Crystal, Symmetry, Method, K_0 [GPa]
Ti4Mo3Cu, Pmmm, DFT (r2SCAN), 168
CeMgAg, P-62m, DFT (r2SCAN), 50
Ca2La, Cmcm, DFT (r2SCAN), 20
La3Mo4O16F, P-1, DFT (r2SCAN), 64
TaV2C, Cmcm, DFT (r2SCAN), 270
CaCuSeF, P4/nmm, DFT (r2SCAN), 74
Y3Mg3Ir2Pd, P-62m, DFT (r2SCAN), 91
C20H14F4I2N4O2, P-1, r2SCAN+rVV10, 14
NaYbSe2, R-3m, DFT (r2SCAN), 40
ZrCu8In3, R3m, DFT (r2SCAN), 129
Pd12GaBi3, P4/mmm, DFT (r2SCAN), 148
ScFe2GeC, Cmcm, DFT (r2SCAN), 144